1. gas-phase protolysis SiCl(CH3)3 + CH3C(O)OH → SiCl(CH3)2(OC(CH3)(O)) + CH4: ωB97X-D3(BJ) Si–C bond distance (reacting bond, first reactant) 1.86 Å, Mayer bond index for the Si-C bond that reacts in the first reactant 1.15, Hirshfeld partial charge on the Si atom of the first reactant 0.39 e, reacting H-O bond distance in reactant 2 0.97 Å, Mayer bond index for the H-O bond that reacts in the second reactant 0.95
2. TS for the homogeneous vapor-phase exchange of ligands that converts SiH(CH3)3 and SiCl(CH3)3 into SiHCl(CH3)2 and Si(CH3)4, spin multiplicity 1, reaction step 1/2: ωB97X-D3(BJ) d(Si–C) for the bond broken by the reaction 1.91 Å, bond order (Mayer) of the Si–C bond broken on going from reactants to products 0.94, d(Si–Cl) for the bond broken by the reaction 2.70 Å, bond order (Mayer) of the Si–Cl bond broken on going from reactants to products 0.41, Si-Cl internuclear distance for the bond formed in going from reactants to products 3.68 Å, Si–Cl Mayer BO (bond made in the reaction) 0.04